[PW91+SOC] rock-salt AgF [Fm-3m]: mean carrier speed at the Fermi energy = 2.094 10⁵ m/s
[DFT (PBEsol)] CuCaOSe [Pmmm, no. 47]: mean carrier speed at the Fermi energy = 5.381 10⁵ m/s
[DFT (PBEsol)] ZrTaSi₂ [R3̄m, no. 166], (0001) in-plane biaxial strain of -2% (remark: doubtful): mean carrier speed at the Fermi energy = 5.338 10⁵ m/s
[PBE+D3(BJ)] GaCuO₂ [I4mm, no. 107], under 4 GPa pressure: mean carrier speed at the Fermi energy = 4.007 10⁵ m/s